{"compound": "La2Pd3Ge", "space_group": "R-3m", "method": "PET-OMat-S (machine-learned potential)", "lowest optical phonon at the zone centre (negative if imaginary) [cm⁻¹]": 64.27}